First-principles data

a-Si3N4 surface bearing 4.3 NH2 groups and 4.3 NH groups per nm², MoCl5 adsorbed on a full inhibitor layer of acetic acid (bound by AcOH + NH2* → C2H3O2* + NH3; 4.3 per nm²), simulation cell cross-section 1.16 nm²; transition-state theory on optB88-vdW//r²SCAN+rVV10 (remark: not checked against measurements; one patch of a glass that a learned potential made; the slab has a lower form; with estimated vibrations); Arrhenius activation energy of molecular desorption (400 °C) 0.84 eV; log10 of the rate constant of molecular desorption in s⁻¹ (250 °C) 10.9; log10 of the rate constant of molecular desorption in s⁻¹ (400 °C) 12.7
bare W(110), (cyclopentadienyl)tris(dimethylamido)hafnium adsorbed on a full inhibitor layer of hexafluoroacetylacetone (enol) (bound by Hhfac → C5HO2F6* + ½ H2; 2.0 per nm²), less one molecule per cell,, 1.48 nm² cell; transition-state theory on optB88-vdW//r²SCAN+rVV10 (remark: not checked against measurements; with estimated vibrations); Arrhenius activation energy of molecular desorption (250 °C) 2.47 eV; log10 of the rate constant of molecular desorption in s⁻¹ (150 °C) -5.5; log10 of the rate constant of molecular desorption in s⁻¹ (250 °C) 0.2; log10 of the rate constant of molecular desorption in s⁻¹ (350 °C) 4.0
a-SiO2 (4.1 OH/nm²), tetrakis(tert-butoxo)hafnium adsorbed on a full inhibitor layer of bis(dimethylamino)dimethylsilane (bound by SiMe2(NMe2)2 + H* → SiC4H12N* + C2H7N; 2.1 per nm²), simulation cell cross-section 1.45 nm²; transition-state theory on optB88-vdW//r²SCAN+rVV10 (remark: not checked against measurements; crowded by its periodic images; one patch of a glass that a learned potential made; the slab has a lower form; with estimated vibrations); Arrhenius activation energy of molecular desorption (250 °C) 1.25 eV; log10 of the rate constant of molecular desorption in s⁻¹ (150 °C) 6.0; log10 of the rate constant of molecular desorption in s⁻¹ (250 °C) 8.8; log10 of the rate constant of molecular desorption in s⁻¹ (350 °C) 10.7
a-Al2O3 (7.2 OH/nm²), H2 adsorbed on a full inhibitor layer of methanethiol (bound by MeSH + OH* → CH3S* + H2O; 4.5 per nm²), simulation cell cross-section 1.11 nm²; transition-state theory on ωB97M-V//r²SCAN+rVV10 (remark: r2SCAN+rVV10 missed its lab check on layers' densities and losses; one patch of a glass that a learned potential made; the slab has a lower form); Arrhenius activation energy of molecular desorption (250 °C) 0.02 eV; log10 of the rate constant of molecular desorption in s⁻¹ (150 °C) 12.6; log10 of the rate constant of molecular desorption in s⁻¹ (250 °C) 12.6; log10 of the rate constant of molecular desorption in s⁻¹ (350 °C) 12.7; log10 of the rate constant of molecular desorption in s⁻¹ (450 °C) 12.7
a-HfO2 (6.7 OH/nm²), tetrakis(dimethylamido)hafnium adsorbed on a full inhibitor layer of benzenethiol (bound by PhSH + OH* → C6H5S* + H2O; 4.2 per nm²), simulation cell cross-section 1.19 nm²; transition-state theory on HSE06-D3(BJ)//r²SCAN+rVV10 (remark: not checked against measurements; one patch of a glass that a learned potential made; with estimated vibrations); Arrhenius activation energy of molecular desorption (250 °C) 0.71 eV; log10 of the rate constant of molecular desorption in s⁻¹ (150 °C) 10.6; log10 of the rate constant of molecular desorption in s⁻¹ (250 °C) 12.2
clean Ru(0001) surface, tetrakis(ethylmethylamido)hafnium adsorbed on a full inhibitor layer of bis(dimethylamino)dimethylsilane (bound by SiMe2(NMe2)2 → SiC6H17N2* + ½ H2; 1.9 per nm²), less one molecule per cell,, simulation cell cross-section 1.57 nm²; transition-state theory on optB88-vdW//r²SCAN+rVV10 (remark: not checked against measurements; with estimated vibrations); Arrhenius activation energy of molecular desorption (250 °C) 1.46 eV; log10 of the rate constant of molecular desorption in s⁻¹ (150 °C) 3.0; log10 of the rate constant of molecular desorption in s⁻¹ (250 °C) 6.3; log10 of the rate constant of molecular desorption in s⁻¹ (350 °C) 8.6